First-principles data

[ωB97M-V//ωB97X-D3(BJ)] gas-phase dissociation GeMe2Cl2⁻ → GeMe2Cl⁻ + Cl (remark: not checked against measurements): fragmentation energy at 0 K = 2.88 eV
[ωB97M-V//ωB97X-D3(BJ)] gas-phase dissociation AlMeI⁺ → AlMe + I⁺ (remark: not checked against measurements): fragmentation energy at 0 K = 5.69 eV